* Co2Ni2AgAl5 (space group #10): SevenNet-l3i5 (machine-learned potential) formation enthalpy -0.54 eV per atom
* Al2BP2As (space group #119): r²SCAN formation enthalpy -0.35 eV per atom
* NaIn2GaI4 (space group P2/m): LDA formation enthalpy -0.83 eV per atom
* Cs2Li2HfS4 (space group C222): PET-MAD-S 1.6 (machine-learned potential) formation enthalpy -1.66 eV per atom
* Nb2SnC MAX phase (space group P63/mmc): PBEsol formation enthalpy -0.54 eV per atom
* Ti2SnN (space group #194): SCAN formation enthalpy -1.20 eV per atom
* Ni2AgPt4 (space group #44): PET-OMat-S (machine-learned potential) formation enthalpy 0.01 eV per atom
* Ca2V2S3O3 (space group Fmm2): LDA (remark: not the ground state; doubtful: it includes the strain energy of another functional's geometry) formation enthalpy -2.31 eV per atom
* MgMn2Rh3 (space group #123): LDA (remark: doubtful: it includes the strain energy of another functional's geometry) formation enthalpy -0.07 eV per atom
* MgV3N (space group #221): PBEsol formation enthalpy -0.42 eV per atom
* Pb3SnSeSTe2 (space group #6), Pm-ordered, unlike-pair fraction 20%: SevenNet-0 (machine-learned potential) formation enthalpy -0.45 eV per atom
* Ca2Co2Cu (space group Immm): HSE06 (remark: doubtful) formation enthalpy 0.11 eV per atom